solute Cl at the Σ11 (113) [1-10] symmetric tilt boundary of a bcc W bicrystal, interstitial occupancy, solute areal density of 3.0×10¹⁴ cm⁻² by PBEsol + spin-orbit coupling + Landauer transport (remark: the same calculation in r2SCAN missed its lab check on pure metals' clean boundaries; the solute changed the boundary's structure; the functionals differ widely on the added resistance; may not be converged) => specific resistance added to the clean boundary's 0.38 fΩ m², specific resistance 1.91 fΩ m², mean electron reflection probability 60.4 %, Landauer conductance per area 0.3165 ×10¹⁵ S/m²
tungsten at a coherent Σ3 (111)[1-10] twin boundary in face-centered cubic rhodium, substitutional solute on the Rh site, 5.33 atoms nm⁻² by r2SCAN + Landauer transport (remark: this method missed its lab check on pure metals' clean boundaries; may not be converged) => specific resistance added to the clean boundary's 0.258 fΩ m², specific resistance 0.331 fΩ m², mean electron reflection probability 42.3 %, Landauer conductance per area 1.277 ×10¹⁵ S/m²